With r2SCAN + T-matrix, we obtain for a H interstitial defect in wurtzite beryllium oxide (in the q = +1 charge state) (remark: not checked against measurements; the defect's scattering is probably a little low; a charged defect's resonance can depend on the cell's size; rough, as an atom is too loosely held to be harmonic) a lowest resonant phonon-scattering frequency, sharp or broad, from the scattering phase shifts of 4.3 THz.
Calculations on substitutional Fe on the In site in bixbyite indium(III) oxide (site In (S6), q = +2, 3 unpaired spins) with PBEsol (partly with r2SCAN force constants) + T-matrix (remark: not checked against measurements; the defect's scattering is probably a little low; a charged defect's resonance can depend on the cell's size; leaves out scattering by the defect's spin or reorientation; the change in the bonds probably reaches beyond the atoms calculated) yield a lowest resonant phonon-scattering frequency, sharp or broad, from the scattering phase shifts of 2.9 THz.
With r2SCAN + T-matrix, we obtain for substitutional La on the Al site in AlSb (aluminum antimonide) [F-43m] (charge q = 0, off-site relaxation of La, quasi-interstitial beside the vacant site) (remark: not checked against measurements; rough, as an atom is too loosely held to be harmonic) a lowest resonant phonon-scattering frequency, sharp or broad, from the scattering phase shifts of 0.87 THz.
With PBEsol (partly with r2SCAN force constants) + T-matrix, we obtain for substitutional Rh on the Zn site in wurtzite zinc oxide [P6_3mc] (uncharged, 3 unpaired e⁻) (remark: not checked against measurements; leaves out scattering by the defect's spin or reorientation) a lowest resonant phonon-scattering frequency, sharp or broad, from the scattering phase shifts of 1.3 THz.
With r2SCAN + T-matrix, we obtain for substitutional vanadium on the C site in 4H-silicon carbide (polytype 4H, cubic-like (k) C position, uncharged defect, 3 unpaired e⁻, V displaced on relaxation to an interstitial-like position next to the vacated site) (remark: not checked against measurements; leaves out scattering by the defect's spin or reorientation) a lowest resonant phonon-scattering frequency, sharp or broad, from the scattering phase shifts of 5.7 THz.
With r2SCAN + T-matrix, we obtain for a vacancy on the O sublattice of monoclinic hafnia [P2_1/c] (threefold O site, neutral) (remark: not checked against measurements; the host's anharmonic force constants fit less well than usual; a lower structure may have been missed; this charge state may not be the stable one) a lowest resonant phonon-scattering frequency, sharp or broad, from the scattering phase shifts of 3.0 THz.
With PBEsol (partly with r2SCAN force constants) + T-matrix, we obtain for S on a lattice site in C (carbon) [Fd-3m] (charge state +1, 1 unpaired electron) (remark: not checked against measurements; leaves out scattering by the defect's spin or reorientation; from a small supercell, whose images affect the defect strongly; the force constants are rough) a lowest resonant phonon-scattering frequency, sharp or broad, from the scattering phase shifts of 9.8 THz.
Calculations on a Mo interstitial defect in cubic boron arsenide (charge state q = 0) with PBEsol (partly with r2SCAN force constants) + T-matrix (remark: not checked against measurements; from a small supercell, whose images affect the defect strongly; the force constants are rough) yield a lowest resonant phonon-scattering frequency, sharp or broad, from the scattering phase shifts of 3.1 THz.
Calculations on an Al interstitial defect in α-gallium nitride (in the q = +3 charge state) with PBEsol (partly with r2SCAN force constants) + T-matrix (remark: not checked against measurements; the defect's scattering is probably a little low; a charged defect's resonance can depend on the cell's size) yield a lowest resonant phonon-scattering frequency, sharp or broad, from the scattering phase shifts of 3.1 THz.
Calculations on Be on Ga's site in ZnInGaO4 [R3m] (ordered model, charge -1) with r2SCAN + T-matrix (remark: not checked against measurements; the defect's scattering is probably a little low; a charged defect's resonance can depend on the cell's size; the real, disordered material conducts heat much less well) yield a lowest resonant phonon-scattering frequency, sharp or broad, from the scattering phase shifts of 3.9 THz.
With r2SCAN + T-matrix, we obtain for interstitial Cl in diamond cubic Si [Fd-3m] (charge +1) (remark: not checked against measurements; rough, as an atom is too loosely held to be harmonic) a lowest resonant phonon-scattering frequency, sharp or broad, from the scattering phase shifts of 1.3 THz.
With PBEsol (partly with r2SCAN force constants) + T-matrix, we obtain for H on Sb's site in zinc-blende GaSb [F-43m] (charge -2, H relaxed off the site, like an interstitial beside a vacancy) (remark: not checked against measurements; the defect's scattering is probably a little low; a charged defect's resonance can depend on the cell's size; from a small supercell, whose images affect the defect strongly; the host's gap nearly or wholly closes in this functional; rough, as an atom is too loosely held to be harmonic) a lowest resonant phonon-scattering frequency, sharp or broad, from the scattering phase shifts of 0.53 THz.